## beta-Ga2O3, substitutional iridium impurity at the gallium site, octahedral Ga site, neutral, averaged over directions
PBEsol (partly with r2SCAN force constants) + T-matrix and Boltzmann transport results
remark: the same calculation in r2SCAN missed its lab check
threshold defect concentration (lowering the lattice thermal conductivity at 300 K by 10%): 1e+20 cm⁻³